Simulation summary

Calculations on the Ru_Al defect in w-aluminum nitride (charge -2, spin 3/2, about C3v symmetry, nucleus: Al with 4 N at 1.82 to 1.93 Å, 2.91 Å from the atom with the most spin, mean of 3 alike) with DD-PBE0 on HSE06 geometries (remark: the isotropic part lacks core polarization) yield a ²⁷Al isotropic hyperfine coupling constant of 3.02 MHz and a b(²⁷Al) = (A_∥ − A_iso)/2 of 0.66 MHz.

Calculations on the Cl_O-Ga_Al complex in sapphire (aluminum oxide) (charge +2, spin 1/2, about C1 symmetry, nucleus: Al with 5 O at 1.77 to 2.04 Å and 1 Cl at 2.27 Å, 2.01 Å from the atom with the most spin) with PBEsol on HSE06 geometries (remark: the isotropic part lacks core polarization) yield a ²⁷Al isotropic hyperfine coupling constant of -8.41 MHz and a b(²⁷Al) = (A_∥ − A_iso)/2 of 0.54 MHz.

With HSE06, we obtain for Al on Zr's site next to N on O's site in HfZrO4 (space group Pc) (polar orthorhombic phase, Hf and Zr in alternate (001) planes, charge +3, spin 1/2, on the O site with 1 Hf and 2 Zr at a mean 2.11 Å, about C1 symmetry, nucleus: Al with 4 O at 1.79 to 1.90 Å, 1 N at 1.94 Å, 1 Hf at 2.92 Å and 1 Zr at 2.92 Å, part of the defect, 1.94 Å from the atom with the most spin) (remark: the isotropic part lacks core polarization) a ²⁷Al isotropic hyperfine coupling constant of 31.5 MHz and a b(²⁷Al) = (A_∥ − A_iso)/2 of 5.23 MHz.